DFT results

K2ZrI2Br4 in No. 12
functional: r2SCAN+rVV10
heat of formation: -1.66 eV/atom

W2Mn3Si in No. 194
functional: r²SCAN
heat of formation: -0.14 eV/atom